Simulation summary

Q: What does r²SCAN give for the point defect $\mathrm{Sb_{i}}$ in Mo$_{2}$N (#141)?
A: The Sb Bader charge is -0.28 e, the atomic magnetic moment of antimony is 0 μB, the Ω$_{rel}$ is 27.8 Å³, the shortest Sb-Mo interatomic distance is 2.44 angstrom and the shortest Sb-N interatomic distance is 2.84 angstrom.

Task: estimate the r²SCAN result for an added Sb atom in NTa (#187) (kick-out configuration on an N site).
Answer: Sb Bader charge -0.35 e, atomic magnetic moment of antimony 0.06 μB, Ω$_{rel}$ 31.0 Å³, shortest Sb-N interatomic distance 2.12 angstrom and shortest Sb-Ta interatomic distance 2.44 angstrom

Task: estimate the r²SCAN result for antimony interstitial in amorphous Ru$_{37}$Ta$_{37}$N$_{26}$ (seeded in the largest open-volume sites and relaxed, site-averaged) (remark: a learned potential made the glass).
Answer: Bader partial charge of antimony at rest, not at the saddle point -0.29 e, Bader atomic volume of Sb in the relaxed resting position 22.2 Å³, local moment on the Sb atom at its resting site 0 μB and nearest-neighbour distance from Sb at its equilibrium position 2.64 angstrom